First-principles data

We ran PET-MAD-S 1.6 (machine-learned potential) on GeSi7 [R3] (+1.12% shear strain between [1-100] and [0001]) and found that its E_strain is 0.451 meV per atom and its τ_shear is 0.695 GPa.
We ran MACE-MPA-0 (machine-learned potential) on monoclinic TiSiO4 [#3] (-3% (100) biaxial strain) and found that its E_strain is 4.856 meV per atom and its direction-averaged in-plane stress σ_ip (positive for tension) is -1.720 GPa.
We ran EAM (force field) on W2Mo [Fmmm] (+3% uniaxial strain along [100]) and found that its E_strain is 16.30 meV per atom and its uniaxial tensile stress (negative in compression) is 10.66 GPa.
We ran PBEsol on tetragonal InScN2 [#123] (shear strain of +1.12% between the [100] and [001] directions) and found that its E_strain is 0.601 meV per atom and its τ_shear is 1.447 GPa.
We ran SevenNet-0+D3(BJ) (machine-learned potential) on SiO2 [I41/amd] (-0.8% uniaxial strain along [100]) and found that its E_strain is 0.705 meV per atom and its uniaxial tensile stress (negative in compression) is -3.301 GPa.
We ran PET-OMAD-S (machine-learned potential) on monoclinic Al3Ga3In2N8 [#6] (-1% (001) biaxial strain) and found that its E_strain is 2.688 meV per atom and its direction-averaged in-plane stress σ_ip (positive for tension) is -3.676 GPa.
When trigonal MoSeS [#164] (+2.4% (0001) biaxial strain) is calculated with PBE+D3(BJ), the E_strain is 15.30 meV per atom and the direction-averaged in-plane stress σ_ip (positive for tension) is 5.491 GPa.
We ran PET-OMAD-S (machine-learned potential) on orthorhombic CoB [#62] (+2% axial strain in the [100] direction) and found that its E_strain is 2.777 meV per atom and its uniaxial tensile stress (negative in compression) is 5.899 GPa.
When monoclinic ScLaO3 [#12] (-0.5% (100) biaxial strain) is calculated with MACE-MPA-0 (machine-learned potential), the E_strain is 0.497 meV per atom and the direction-averaged in-plane stress σ_ip (positive for tension) is -0.966 GPa.
We ran PBE on trigonal Ga2AsSb [#156] (+1% (0001) biaxial strain) and found that its E_strain is 1.955 meV per atom and its direction-averaged in-plane stress σ_ip (positive for tension) is 1.166 GPa.
We ran optB88-vdW on monoclinic Ga4PAsSb2 [#8] (-0.8% (001) biaxial strain) and found that its E_strain is 1.137 meV per atom and its direction-averaged in-plane stress σ_ip (positive for tension) is -0.857 GPa.
When orthorhombic Al4PAs3 [#25] (+1% (001) biaxial strain) is calculated with PET-MAD-S 1.6 (machine-learned potential), the E_strain is 1.502 meV per atom and the direction-averaged in-plane stress σ_ip (positive for tension) is 1.069 GPa.
We ran PBEsol on a two-dimensional crystal of GeSe (biaxial strain ε_∥ = +1%) and found that its E_strain is 1.591 meV per atom and its average in-plane stress (tensile positive) is 0.687 N/m.
We ran PET-OMat-S (machine-learned potential) on monoclinic Sn2Cu2AuNi3 [#6] (+1.2% (001) biaxial strain) and found that its E_strain is 1.910 meV per atom and its direction-averaged in-plane stress σ_ip (positive for tension) is 1.815 GPa.
We ran PET-OMAD-S (machine-learned potential) on Sc4AlN5 [R-3m] (+1.2% biaxial strain in the (0001) plane) and found that its E_strain is 4.469 meV per atom and its direction-averaged in-plane stress σ_ip (positive for tension) is 5.483 GPa.
When hcp Y (+1.2% (0001) biaxial strain) is calculated with MEAM (force field), the E_strain is 2.491 meV per atom and the direction-averaged in-plane stress σ_ip (positive for tension) is 0.982 GPa.
When trigonal ZrCdCSe [#156] (+2% axial strain in the [0001] direction) is calculated with LDA, the E_strain is 2.042 meV per atom and the uniaxial tensile stress (negative in compression) is 1.487 GPa.
When monoclinic Ti2ZrHfO8 [#12] (+0.5% (100) biaxial strain) is calculated with SevenNet-0+D3(BJ) (machine-learned potential), the E_strain is 0.467 meV per atom and the direction-averaged in-plane stress σ_ip (positive for tension) is 1.280 GPa.
When cubic AlTi3B [#221] (-3.6% axial strain along [110] at fixed cross-section) is calculated with SevenNet-0 (machine-learned potential), the E_strain is 8.472 meV per atom and the uniaxial tensile stress (negative in compression) is -5.453 GPa.
When monoclinic Al8P7As [#8] (+2% (010) biaxial strain) is calculated with GFN1-xTB (tight binding), the E_strain is 6.359 meV per atom and the direction-averaged in-plane stress σ_ip (positive for tension) is 2.153 GPa.
We ran PET-OMAD-S (machine-learned potential) on Cd4Se3Te [P3m1] (+2.4% biaxial strain in the (0001) plane) and found that its E_strain is 8.039 meV per atom and its direction-averaged in-plane stress σ_ip (positive for tension) is 1.755 GPa.
When hexagonal V3Ag2S6Te [#189] (+1.2% axial strain in the [1-100] direction) is calculated with PET-OMat-S (machine-learned potential), the E_strain is 0.812 meV per atom and the uniaxial tensile stress (negative in compression) is 1.252 GPa.
When cubic CaCl2 [#225] (+2% (001) biaxial strain) is calculated with PBEsol, the E_strain is 6.122 meV per atom and the direction-averaged in-plane stress σ_ip (positive for tension) is 1.974 GPa.
We ran PET-OMAD-S+D3(BJ) (machine-learned potential) on WMoS3Te [P3m1] (+3% biaxial strain in the (0001) plane, other dimensions held) and found that its E_strain is 26.74 meV per atom and its direction-averaged in-plane stress σ_ip (positive for tension) is 7.462 GPa.